Computed values

Compound & Case & Theory & Remark & Smallest bond length between Si of the adsorbate and Ni of the surface [Å] & Nearest-neighbor distance from adsorbate Si to surface Si [Å] & Smallest bond length between H of the adsorbate and Ni of the surface [Å] & d$_{max}$(Si-H) within the adsorbate [Å] & d_Si–Cl of the adsorbed species [Å] \\
\hline
SiH$_{2}$Cl at Ni-terminated Ni$_{2}$Si(100) (δ phase, b < a < c axis convention) precovered by 2.9 PF$_{3}$ per nm² & cell cross-section 1.05 nm^2 & rev-vdW-DF2 & the layer rearranges into a higher form than its reference, and a lower one may exist & 2.22 & 2.92 & 1.64 & 1.66 & 2.07 \\